compound & space group & case & method & result \\
\hline
NiCuTe (nickel copper telluride) & - & film, in (001) orientation,, film thickness ~12 Å, plane indexed on the ordered lattice, Ag replacing the outermost Cu atoms & LDA & density of states within about 0.2 eV of the Fermi energy 0.739 states/eV per atom \\
W2Co & I4/mcm & (101) surface, 5.5 Å film & AM05 & density of states within about 0.2 eV of the Fermi energy 1.216 states/eV per atom \\
CuUPO (100) & P4/nmm & 7.4 Å thick film & rVV10 & density of states within about 0.2 eV of the Fermi energy 0.721 states/eV per atom; degree of spin polarisation around EF 90.69 %; largest atomic spin magnetic moment 1.726 Bohr magnetons \\
TaSnPtS₆ (tantalum tin platinum sulfide) & Cm & two-dimensional structure, N = 2 layers & HSE06 & density of states within about 0.2 eV of the Fermi energy 0.293 states/eV per atom \\